Calculated properties

Crystal; Symmetry; System; Method; Remark; Result; lab value
D03 Fe3Ga; Fm-3m; substitutional titanium on the gallium site, 1 in every 8 substituted; r2SCAN; doubtful; substitution energy E_sub -0.7 eV; -
Nb2Co2Al; C2/m; -; r2SCAN; -; "lattice parameter b 4.991 Å; lattice parameter c 3.907 Å; calculated density 7.709 g/cc; mean distance to the closest neighbouring atom 2.409 Å; mean separation ⟨d⟩ between cobalt and its 10 closest neighbors 2.569 Å"; -
HfGe2; P6222; (0001) surface, 21.0 Å film; HSEsol; -; average DOS within approximately ±0.2 eV of the Fermi level 0.368 states/eV per atom; -
Ge5Si7; P-4m2; neutral native germanium interstitial, Ge-rich limit, 48-atom supercell; r2SCAN; -; E_f 4.4 eV; -
α-SnF2; C2/c; neutral H interstitial, 48-atom cell; PBEsol; -; "total spin magnetic moment of the cell 1 μB; largest local spin magnetic moment μ_spin 0.109 μB"; -
FeAl6Si2(10-10) slab; P-62m; 17.3 Å thick film; PBEsol; -; workfunction 4.0 eV; -
La3GaC; C2/m; -; PBEsol; -; E_f -0.3 eV per atom; -
TaV3Pt8Ni4; I222; -; N12; -; "average DOS within approximately ±0.4 eV of the Fermi level 0.945 states/eV per atom; largest local spin magnetic moment μ_spin 0.001 μB"; -
lead titanate; C2/c; substitutional tin on the lead site (site 2 of 2), 1 in every 8 substituted; HSE06; doubtful: it includes the strain energy of another functional's geometry; substitution energy E_sub -0.1 eV; -
AuCuIn2Sn4; P3m1; neutral Sn vacancy (next to 3 Au and 3 Cu), 32-atom cell; PBEsol; -; average DOS within approximately ±0.4 eV of the Fermi level 0.484 states/eV per atom; -
Cu2Al2Se2TeS; P1; -; PET-OMat-S (machine-learned potential); -; E_f -0.6 eV per atom; -
Zr4Mo4CN7; Pm; neutral N vacancy (site 1 of 7), 32-atom cell, from the pure elements; r2SCAN; -; E_f 2.9 eV; -
CsYCdBr6; P312; neutral native cesium interstitial, 27-atom supercell, elemental reference states; r2SCAN; -; E_f -1.0 eV; -
Cr4N(010) slab; Fdd2; 9.2 Å thick film; r2SCAN; -; workfunction 3.8 eV; -
Cu3Al(11-20) slab; P3m1; 6.6 Å thick film; PET-MAD-S 1.6 (machine-learned potential); -; E_surf 1.5 J/m²; -
V3Te2; Fmmm; -; rev-vdW-DF2; doubtful: it relaxed to a cell whose proportions differ from the given one's by over 8%; mean atomic volume 19 Å³/atom; -
fluorite-type PtSn2; Fm-3m; -; PBEsol; -; average DOS within approximately ±0.4 eV of the Fermi level 0.368 states/eV per atom; -
SnGeSe2; Cm; neutral germanium antisite on the selenium site (site 1 of 8), 48-site supercell; LDA; -; calculated E_LUMO − E_HOMO 0.000 eV; -
H3OBr; -; neutral missing oxygen atom in a sheet, 35-atom supercell, elemental reference states; LDA; doubtful: it includes the strain energy of another functional's geometry; E_f 5.0 eV; -
Cu5Ge; Cmmm; neutral copper antisite on the germanium site, 36-site supercell; r2SCAN; -; "mean outward relaxation of the nearest neighbours around the defect -0.020 Å; greatest distance moved by any host atom 0.037 Å"; -
SbAsSSe2; Cm; -; PBE0; -; median optical excitation energy 3.580 eV; -
Pt; Fm-3m; (311) surface, 9.5 Å film; TM; -; E_surf 2.5 J/m²; Pt (Fm-3m): mean surface energy = 2.28 J/m² (at the melting point)
SrZn2Al5; Immm; substitutional thallium on the aluminum site (7-fold site), 1 in every 20 substituted; optB88-vdW; doubtful: it includes the strain energy of another functional's geometry; substitution energy E_sub 0.7 eV; -
Sr2Pd2Ga(100) slab; Immm; 8.6 Å thick film; HSE06; doubtful: it includes the strain energy of another functional's geometry; E_surf 0.8 J/m²; -